| Compound | Space group | System | Functional | Result |
|---|---|---|---|---|
| Ba2LaTaO6 | R-3 | - | HSE06 | theoretical smallest direct gap 5.271 eV; hole mass (harmonic mean over directions) 1.855 m_e |
| SrTiPb2O6 | F-43m | - | revPBE0 | theoretical smallest direct gap 4.203 eV |
| double perovskite Ca2CoTeO6 | - | antiferromagnetic order between adjacent (001) planes | N12 | theoretical smallest direct gap 0.484 eV |
| chalcopyrite MgGeAs2 | - | at a pressure of 2 GPa | DD-PBE0 | theoretical smallest direct gap 1.381 eV |
| Ba4Ga6O12S | I-43m | - | DD-r2SCANH | theoretical smallest direct gap 4.771 eV; median energy of the optical transitions 11.75 eV |
| C6H2Br4 | P21/c | - | M05-2X | theoretical smallest direct gap 7.100 eV |
| SrS3 | Aea2 | -1.2% biaxial strain in the (001) plane | HSE06 | theoretical smallest direct gap 2.218 eV; hole mass (harmonic mean over directions) 0.767 m_e; energy relative to the unstrained cell 1.205 meV/atom; mean in-plane stress, positive in tension -0.564 GPa |
| Al4PAsSb2 | Cm | uniaxially strained by +1.5% along [001] | PBEsol | theoretical smallest direct gap 0.932 eV |